## ordered ZnLuAl$_{0.5}$Ga$_{0.5}$SeTe$_3$ (No. 1)
GAM results
hole effective mass m$_h$* harmonically averaged over directions: 0.974 m₀
ΔE$_{mix}$ vs. P1 ZnLuAlSeTe$_3$ and P1 ZnLuGaSeTe$_3$: 0.017 meV atom⁻¹

## SnZnPSb (No. 9)
r2SCAN+SOC results
hole effective mass m$_h$* harmonically averaged over directions: 0.093 m₀

## VSrSbO$_6$ (No. 8)
AK13 results
remark: doubtful
hole effective mass m$_h$* harmonically averaged over directions: 3.374 m₀

## indium rhodium fluoride (InRhF$_6$) (No. 12), 2D sheet, 1-layer
rVV10 results
hole effective mass m$_h$* harmonically averaged over directions: 5.099 m₀

## lithium thallium mercury telluride (LiTlHgTe$_2$) (No. 12)
r2SCAN+SOC results
hole effective mass m$_h$* harmonically averaged over directions: 0.427 m₀

## CdPSe2S (C2/m)
DFT-LDA results
remark: doubtful
hole effective mass m$_h$* harmonically averaged over directions: 0.682 m₀

## cesium potassium silver antimonide (Cs$_3$K$_2$AgSb$_2$) (No. 166)
DFT (PBEsol) results
remark: doubtful
hole effective mass m$_h$* harmonically averaged over directions: 1.218 m₀

## ordered Cu$_2$SiTe$_{1.5}$Se$_{1.5}$ (No. 1)
r2SCAN meta-GGA results
hole effective mass m$_h$* harmonically averaged over directions: 0.220 m₀
ΔE$_{mix}$ vs. Cc Cu$_2$SiSe$_3$ and Cc Cu$_2$SiTe$_3$: 17.37 meV atom⁻¹

## BSe (P-3m1), sheet, 1 layer
rVV10 results
hole effective mass m$_h$* harmonically averaged over directions: 4.010 m₀

## Li4CaSb2 (R-3m)
r2SCAN+rVV10 results
hole effective mass m$_h$* harmonically averaged over directions: 0.295 m₀

## ordered HgAl$_{2.5}$In$_{1.5}$Sb$_4$Te (No. 6)
r2SCAN meta-GGA results
hole effective mass m$_h$* harmonically averaged over directions: 0.134 m₀
ΔE$_{mix}$ vs. R3m HgIn$_4$Sb$_4$Te and R3m HgAl$_4$Sb$_4$Te: 5.418 meV atom⁻¹

## Zn3STeSe (Cc, No. 9)
DFT (PBEsol) results
hole effective mass m$_h$* harmonically averaged over directions: 0.265 m₀
ΔE$_{mix}$ vs. Cc Zn$_3$SSe$_2$ and Cc Zn$_3$STe$_2$: 7.522 meV atom⁻¹

## ordered Sn$_2$HgSe$_{0.5}$STe$_{1.5}$ (No. 6)
mBJ results
remark: doubtful
hole effective mass m$_h$* harmonically averaged over directions: 0.430 m₀

## yttrium lutetium tantalum oxide (YLuTa$_2$O$_8$) (No. 82)
revTPSS results
hole effective mass m$_h$* harmonically averaged over directions: 1.962 m₀

## ordered Cd$_{0.6}$Hg$_{0.4}$S$_{0.8}$Te$_{0.2}$ (No. 44)
r2SCAN meta-GGA results
remark: doubtful: the gap is so narrow that the bands may be inverted
hole effective mass m$_h$* harmonically averaged over directions: 0.155 m₀

## HfCu$_2$Se$_2$S (No. 11)
optB88-vdW results
hole effective mass m$_h$* harmonically averaged over directions: 0.392 m₀

## InSiS$_3$ (No. 12)
rev-vdW-DF2 results
remark: doubtful
hole effective mass m$_h$* harmonically averaged over directions: 1.179 m₀

## Mg2AgGaSe2S2 (Fmm2)
DFT-LDA results
remark: doubtful
hole effective mass m$_h$* harmonically averaged over directions: 0.635 m₀

## In$_3$Rh$_3$Nb$_3$Li$_2$Na (No. 44)
DFT-LDA results
remark: doubtful
hole effective mass m$_h$* harmonically averaged over directions: 0.309 m₀

## CaZnSi2N4 (I-4)
HSE06 hybrid DFT results
remark: doubtful
hole effective mass m$_h$* harmonically averaged over directions: 3.109 m₀

## RaPo (No. 225)
r2SCAN+SOC results
hole effective mass m$_h$* harmonically averaged over directions: 0.222 m₀

## rubidium sodium iridium bromide (Rb$_2$NaIrBr$_6$) (No. 164)
r2SCAN meta-GGA results
hole effective mass m$_h$* harmonically averaged over directions: 2.664 m₀

## PtS2 (R-3m), sheet, 1 layer
TASK results
remark: doubtful
hole effective mass m$_h$* harmonically averaged over directions: 1.252 m₀

## Sr2LaLuF10 (C2)
AM05 results
remark: doubtful
hole effective mass m$_h$* harmonically averaged over directions: 3.422 m₀